Calculated properties

PET-MAD-S 1.6 (machine-learned potential) gives Pd2Au3AgIn3 (P-62m) (remark: without LO-TO splitting) a highest-frequency Γ mode without LO–TO splitting of 161 cm^-1.
GGA-PBEsol predicts that monoclinic MgSn2Pb3S6 (#12) (remark: without LO-TO splitting) has a highest-frequency Γ mode without LO–TO splitting of 253 cm^-1.
PET-OMat-S (machine-learned potential) gives monoclinic Sn9CuAg2 (#12) (remark: without LO-TO splitting) a highest-frequency Γ mode without LO–TO splitting of 150 cm^-1.
PET-OMAD-S (machine-learned potential) gives rhombohedral ZnHg2PbS4 (#160) (remark: without LO-TO splitting) a highest-frequency Γ mode without LO–TO splitting of 307 cm^-1.
MACE-MPA-0 (machine-learned potential) gives B2 AlIr (#221) (pressure: 16 GPa) (remark: without LO-TO splitting) a highest-frequency Γ mode without LO–TO splitting of 307 cm^-1.
LDA gives tetragonal PbCoLa (#129) (remark: without LO-TO splitting) a highest-frequency Γ mode without LO–TO splitting of 176 cm^-1.
BEEF-vdW predicts that tetragonal Ga2ZnTa (#123) (remark: without LO-TO splitting) has a highest-frequency Γ mode without LO–TO splitting of 211 cm^-1.
PET-MAD-S 1.6 (machine-learned potential) gives orthorhombic Sc4CSeS (#74) (remark: without LO-TO splitting) a highest-frequency Γ mode without LO–TO splitting of 478 cm^-1.
PET-OMat-S (machine-learned potential) predicts that hexagonal GaAlNi6Si4 (#191) (remark: without LO-TO splitting) has a highest-frequency Γ mode without LO–TO splitting of 452 cm^-1.
MACE-MPA-0 (machine-learned potential) predicts that tetragonal Cd6PtSr (#123) (remark: without LO-TO splitting) has a highest-frequency Γ mode without LO–TO splitting of 136 cm^-1.
LDA+SOC predicts that hexagonal ReUB3 (#194) (remark: without LO-TO splitting) has a highest-frequency Γ mode without LO–TO splitting of 978 cm^-1.
GGA-PBEsol gives tetragonal Hf4CN (#109) (remark: without LO-TO splitting) a highest-frequency Γ mode without LO–TO splitting of 642 cm^-1.